Simulation summary

| compound | symmetry | case | functional | remark | γ_surf [J/m2] |
|---|---|---|---|---|---|
| trigonal KMgSbCl6 | P312 | (11-20) slab, 10.0 Å film | PET-OMAD-S+D3(BJ) (machine-learned potential) | - | 0.31 |
| hexagonal Mg3La3Ir2Au | P-62m | (10-10) slab, 6.5 Å film | HISS | doubtful: it includes the strain energy of another functional's geometry | 0.98 |
| monoclinic Ti4Ta4W3 | C2/m | (110) slab, 8.9 Å film | MACE-MPA-0 (machine-learned potential) | - | 2.40 |
| tetragonal NbAsO5 | P4/n | (100) slab, 9.9 Å film | MS0 | doubtful: it includes the strain energy of another functional's geometry | 1.09 |
| Ag2HgGeS3Te | Cm | (010) surface, 4.0 Å film | r²SCAN+D3(BJ) | - | 0.50 |
| trigonal ordered Ga0.75Al0.25As | P3m1 | (11-20) slab, 4.0 Å film | PBEsol | - | 0.56 |
| Hf2TaGe2 | P4/mbm | (100) surface, 10.3 Å film | r2SCAN | - | 2.51 |
| tetragonal TiPtAu | P4/nmm | (101) slab, 9.3 Å film | AM05 | doubtful: it includes the strain energy of another functional's geometry | 2.48 |
| monoclinic MgPd2Ag6 | C2/m | (001) slab, 12.0 Å film | SOGGA | doubtful: it includes the strain energy of another functional's geometry | 1.39 |
| trigonal LiRhSe2 | P-3m1 | (10-10) slab, 9.8 Å film | MS2 | doubtful: it includes the strain energy of another functional's geometry | 0.87 |
| monoclinic CoGeO3 | C2/c | (001) slab, 9.9 Å film | HSE06 | - | 1.14 |
| hexagonal NaGeSb | P63mc | (10-10) slab, 13.9 Å film | MS-PBEl | doubtful: it includes the strain energy of another functional's geometry | 0.63 |
| Rh2Zn4GeSi | P-6m2 | (11-20) surface, 10.2 Å film | r2SCAN | doubtful: the cells may differ in a second way, such as a distortion that only some of them made, so their differences needn't come from the stated change | 1.40 |
| rhombohedral BaAgF6 | R-3m | (11-20) slab, 11.3 Å film | BLYP | - | 0.20 |
| monoclinic Ni3AgSn2Bi | Cm | (010) slab, 8.3 Å film | r²SCAN+rVV10 | doubtful: it includes the strain energy of another functional's geometry | 1.16 |
| cubic MgZrIrAl | F-43m | (110) slab, 11.3 Å film | LDA (VWN) | doubtful: it includes the strain energy of another functional's geometry | 1.88 |
| trigonal KCrS2 | P-3m1 | (10-10) slab, 9.3 Å film | MACE-MPA-0 (machine-learned potential) | - | 0.37 |
| cubic Cs2TlMnCl6 | Fm-3m | (110) slab, 11.2 Å film | PET-OMat-S (machine-learned potential) | - | 0.12 |
| tetragonal CdSn4Te5 | I4/m | (100) slab, 4.9 Å film | PET-OMAD-S (machine-learned potential) | - | 0.32 |
| Sc2Ag3Ga2 | Cmmm | (100) surface, 10.3 Å film | MACE-MPA-0 (machine-learned potential) | - | 1.07 |
| tetragonal MgMnSi | P4/nmm | (100) slab, 7.6 Å film | r2SCAN | doubtful | 1.38 |
| monoclinic AuInTe2 | P21 | (100) slab, 20.5 Å film | r2SCAN | doubtful: it includes the strain energy of another functional's geometry | 0.03 |
| tetragonal MoCoNi2 | I4/mmm | (100) slab, 7.0 Å film | PET-OMat-S (machine-learned potential) | - | 2.67 |
| orthorhombic ordered Mg0.75Zn0.25O | Imm2 | (100) slab, 7.0 Å film | HISS | doubtful: it includes the strain energy of another functional's geometry | 1.29 |
| RhPt2B | Pmmn | (100) surface, 5.6 Å film | r²SCAN+SOC | doubtful: it includes the strain energy of another functional's geometry | 1.87 |
| hexagonal ordered Zr0.5Ti0.5B2 | P6/mmm | (11-20) slab, 9.3 Å film | HSE06 | doubtful: it includes the strain energy of another functional's geometry | 4.05 |
| rhombohedral Eu2PBr | R-3m | (10-10) slab, 3.6 Å film | HSE06 | doubtful: it includes the strain energy of another functional's geometry | 0.78 |
| Pt3Cu2 | P-3m1 | (10-10) surface, 4.7 Å film | PBEsol | - | 2.26 |
| hexagonal BaGaAl | P-6m2 | (11-20) slab, 4.4 Å film | PBEsol+D3(BJ) | doubtful: it includes the strain energy of another functional's geometry | 0.97 |
| rhombohedral Ba4N2HBr | R-3m | (11-20) slab, 6.0 Å film | PBEsol | - | 0.58 |
| Rh2InSn | I4/mmm | (100) surface, 6.5 Å film | HSE06 | doubtful: it includes the strain energy of another functional's geometry | 1.10 |
| tetragonal URh2Ge2 | P4/nmm | (100) slab, 4.1 Å film | mBEEF | not the ground state; doubtful: it includes the strain energy of another functional's geometry | 1.19 |